DFT results

rev-vdW-DF2//r²SCAN+rVV10 gives the reaction SiMe3(NMe2) → C5H14NSi* + H* (by C-H scission, on the surface's metal atoms; SiMe3(NMe2) = (dimethylamino)trimethylsilane) on 0.50 ML O/Mo(110) in the (2×1) phase (3-fold hollow sites) (in-plane cell area 1.12 nm²) (remark: not checked against measurements) a ΔE_rxn (separated reactants → adsorbed products, surface annealed) of -0.50 eV.
RPBE//rev-vdW-DF2 gives ring-opening reaction of cyclo[C(CH3)(NCH3)N(CH3)Si]* to adsorbed SiC(CH3)(NCH3)2 over Ru(10-11) (remark: not checked against measurements; a pose with a barely broken bond is lower) a ΔE of reaction with adsorbates at infinite separation of 0.93 eV.
HSE06-D3(BJ)//r²SCAN+rVV10 gives the reaction O-H* + Ge2H6 → O-GeH3* + GeH4 on dehydrated a-SiO2 (1.4 free OH nm⁻², strained and exposed Si) (in-plane cell area 1.45 nm²) (remark: not checked against measurements; one patch of a glass that a learned potential made; the slab has a lower form) an adsorbed-product state energy with respect to the isolated reactants of -0.38 eV, a reaction energy from the separated reactants to the separated products of -0.03 eV and a desorption energy of the gaseous by-product of 0.36 eV.